monoclinic Cs2KSc3Te6 (space group C2/m)
functional: PBEsol
directional harmonic mean hole mass ⟨1/m_h*⟩⁻¹: 0.273 m₀
Voigt–Reuss–Hill shear modulus: 18.56 GPa
E_VRH: 46.73 GPa
ν_VRH: 0.259
polycrystalline longitudinal sound velocity: 3.390 km s⁻¹

rhombohedral MoTe3S8 (space group R-3m)
functional: r2SCAN+rVV10
remark: doubtful: the cell and its end members may not have kept one structure
mixing energy relative to TeS2 and MoS2 in the R-3m structure: 14.27 meV per atom